First-principles data

r²SCAN+D3(BJ) run on As1 S2 Sb2 (C2/m), (100) plane strained biaxially by +4.5%, remaining dimensions unchanged finished: energy relative to the unstrained cell = 27.19 meV/atom, mean in-plane stress, positive in tension = 3.538 GPa
r²SCAN+rVV10 run on H2 La1 O4 Yb1 (Pm), (100) plane strained biaxially by -2.4%, remaining dimensions unchanged (remark: 4f levels left out) finished: energy relative to the unstrained cell = 12.12 meV/atom, mean in-plane stress, positive in tension = -6.842 GPa
r²SCAN run on orthorhombic Ba2In2O5, ε_biax = -1% in the (001) plane finished: energy relative to the unstrained cell = 2.263 meV/atom, mean in-plane stress, positive in tension = -1.937 GPa
GGA-PBEsol run on Ba6 S1 Se3 Te2 (C2/m), ε_biax = -1.6% in the (100) plane finished: energy relative to the unstrained cell = 6.475 meV/atom, mean in-plane stress, positive in tension = -1.748 GPa
SevenNet-l3i5 (machine-learned potential) run on CoNi3Si4 (Pmc21), -3% biaxial strain in the (001) plane finished: energy relative to the unstrained cell = 10.92 meV/atom, mean in-plane stress, positive in tension = -4.750 GPa
rev-vdW-DF2 run on alpha-Sb2Te3, shear strain of +1.12% between the [1-100] and [0001] directions finished: energy relative to the unstrained cell = 0.370 meV/atom, shear stress = 0.319 GPa
GGA-PBEsol run on Pb7 S6 Se2 Sn1 (P2/m), (100) plane strained biaxially by +3%, remaining dimensions unchanged finished: energy relative to the unstrained cell = 18.61 meV/atom, mean in-plane stress, positive in tension = 3.633 GPa
rigid-ion Morse (force field) run on monoclinic SrAl2O4, (010) plane strained biaxially by -1.5%, remaining dimensions unchanged finished: energy relative to the unstrained cell = 3.275 meV/atom, mean in-plane stress, positive in tension = -2.724 GPa
PET-MAD-S 1.6+D3(BJ) (machine-learned potential) run on ordered AlP0.2Sb0.8 (R3m), ε_biax = +0.5% in the (0001) plane finished: energy relative to the unstrained cell = 0.549 meV/atom, mean in-plane stress, positive in tension = 0.619 GPa
GAM run on As3 B2 In2 P1 (Cm), ε_biax = +1.5% in the (010) plane finished: energy relative to the unstrained cell = 4.462 meV/atom, mean in-plane stress, positive in tension = 2.383 GPa
r²SCAN run on B1 O2 Se1 Y1 (Cmc2_1), uniaxial strain ∥ [010]: +1.2% finished: energy relative to the unstrained cell = 0.429 meV/atom, uniaxial stress, positive in tension = 0.755 GPa
PET-MAD-S 1.6 (machine-learned potential) run on Na2AgTl3S6 (C2/m), +2.25% biaxial strain in the (001) plane finished: energy relative to the unstrained cell = 6.927 meV/atom, mean in-plane stress, positive in tension = 2.175 GPa